Calculations on VMoS2Se2 (space group P-6m2) with PBE+D3(BJ) yield a D(E) averaged from about 0.2 eV below to about 0.2 eV above EF of 0.246 states/eV per atom, a spin polarization near the Fermi level of -6.27 % and a largest local spin magnetic moment μ_spin of 0.778 Bohr magnetons.